Simulation summary

According to PBE+U, YMn4Co3O12 (space group Im-3) has a net magnetic moment of 1.10 μB/atom.
According to PBE+D3(BJ), Hf1 Se2 Te2 W1 (space group P-6m2, no. 187) has a formation energy of -0.49 eV/atom.
According to DFT (PBEsol), N8 Pb1 Si5 (space group F-43m, no. 216) has a density of 5.836 g/cm³, a mean distance to the nearest neighbour of 1.866 Å, a lattice constant a of 8.058 Å and a mean distance from the Pb site to its 4 nearest neighbours of 2.026 Å.
According to DFT (PBE), Be12 Co1 (space group I4/mmm, no. 139) (ε_biax = -1.5% in the (001) plane, all other strains zero) has a density of states within about 0.4 eV of the Fermi level of 0.165 states/eV per atom.
According to DFT (PBEsol), MgZnSi2O6 (space group R3) has a mean electron effective mass of 0.38 m_e.
According to DFT (PBE), YFeNi4C8 (space group F-43m) (on the lattice of YFeNi4O8) has a mean distance to the nearest neighbour of 1.884 Å and a mean distance from the C site to its 4 nearest neighbours of 1.872 Å.
According to DFT (PBE), O2 Rb1 Sc1 (space group P6₃/mmc, no. 194) has a mean electron effective mass of 0.70 m_e.
At the DFT (PBEsol) level, Si3CSn2 (space group P3m1) (at 4 GPa) shows a density of states within about 0.2 eV of the Fermi level of 0.356 states/eV per atom.
According to DFT-LDA, Mg1 O1 S1 Sr1 (space group R3m, no. 160) (16 GPa) has a calculated smallest direct gap of 2.343 eV.
According to r2SCAN meta-GGA, Hf3 Nb1 O8 (space group Amm2, no. 38) has a density of 9.640 g/cm³, a mean distance to the nearest neighbour of 2.040 Å, a lattice constant a of 3.561 Å, a lattice constant b of 7.111 Å, a lattice constant c of 10.29 Å and a mean distance from the Nb site to its 4 nearest neighbours of 2.029 Å.
At the TPSS level, Al1 B5 N6 (space group R3, no. 146) shows a calculated band gap of 5.24 eV.
According to rev-vdW-DF2, Ge2 I3 S2 Sb1 (space group Cmcm, no. 63) has a volume of 28.0 Å³/atom.
At the PET-MAD-S 1.6 (machine-learned potential) level, ScVSiGe (space group Pmc21) (-1.6% biaxial strain in the (100) plane) shows a volume of 15.6 Å³/atom.
According to DFT (PBEsol), HfZrTi2O8 (space group P422) has a formation energy of -3.36 eV/atom.
At the r2SCAN meta-GGA level, Nb1 Si6 Ta2 (space group C222, no. 21) (ε_biax = -3% in the (001) plane) shows a longest distance from Ta to its first shell of neighbours of 2.737 Å and a strain normal to the (001) plane of 1.219 %.
According to r2SCAN meta-GGA, TaW3Si8 (space group I4/mmm) (+3% uniaxial strain along [001]) has a density of states within about 0.4 eV of the Fermi level of 0.220 states/eV per atom.